Task: estimate the DFT-PBE result for a (0 1 0)-oriented surface of orthorhombic ordered Si0.5Ge0.5 (space group Pmm2, orthorhombic) (21.8 Å film, hydrogen-capped).
Answer: film thickness t between the outermost non-hydrogen atom centers 19.83 Å and closest contact distance among atoms other than hydrogen 2.361 Å